r2SCAN+rVV10 shifted to the HSE06 gap gives TlZnInCl₆ [P312, no. 149] a n(E ⊥ c) at 589 nm of 1.88 and a refractive index at 589 nm for light polarized along c of 1.90.